Calculated properties

Cr2AlC(0001) (P63/mmc) on LaRhO3(110) (Pnma) was studied in r2SCAN+rVV10 with HSE06 band edges (remark: this method failed a lab check: a barrier's change between two metals on one substrate), where its ΦBn equals 0.95 eV and its ΦBp equals 1.20 eV.